Simulation summary

crystal, case, method, remark, Bader charge on the reacting W atom in the transition state [e], Bader charge on the reacting Hf atom in the transition state [e]
clean W(110), "reaction [C7H18NSi]* + Hf(NMe2)4 → NMe2* + [C7H18NSi]Hf(NMe2)3* (Hf(NMe2)4 = tetrakis(dimethylamido)hafnium) at a full inhibitor layer of (diethylamino)trimethylsilane (bound by SiMe3(NEt2) → SiC7H18N* + ½ H2; 2.0 per nm²), 1.48 nm² cell", r²SCAN+rVV10, an unconfirmed saddle, 0.22, 2.41